Crystal & Space group & Case & Functional & Result \\
\hline
potassium stannate (K₂SnO₃) & #62 & gap: HSE06, wavelength: 589, thickness: 500 & r²SCAN with independent particles and HSE06's gap, where absorption reaches 1 per μm & threshold energy hν for an absorption coefficient of 1 per micron 4.12 eV \\
NaSbBrF₃ & #148 & - & r²SCAN & magnetic moment per atom 0.00 μB per atom \\